[HSE06-D3(BJ)//r²SCAN+rVV10] Si(110)-H surface, reaction SiH3(g) + H* → SiH4(g) (abstraction by a radical) at a surface Si atom, 1.25 nm² cell (remark: r2SCAN+rVV10 missed its lab check on barriers; no saddle was found; the barrier from the intact adsorbed state is unknown): energetic span δE, max(E_j − E_i) with state j after state i, desorption included = 0.23 eV
[RPBE on rescaled rev-vdW-DF2 geometries] near-surface H out-diffusion in Mo(110), 1.8 H atoms/nm², from its most stable site up to 2.15 Å deep to that on the surface: overall energy barrier without zero-point correction = 0.02 eV
[r²SCAN+rVV10 on rescaled rev-vdW-DF2 geometries] N diffusion into the Rh(100) surface, 1.7 N atoms/nm², from its most stable site on the surface to that up to 2.15 Å deep: overall energy barrier without zero-point correction = 1.70 eV
[rev-vdW-DF2//r²SCAN+rVV10] Ir(111) with its terrace covered by 1.0 Br per nm², etch step *IrBr2 + *Br → IrBr3(g) (the Ir is an adatom, and takes Br from the terrace), 1.02 nm² cell (remark: not checked against measurements; a higher saddle may lie on the way; the open-shell product is less sure): highest overall barrier between any state and a later state, with the desorption step counted = 4.82 eV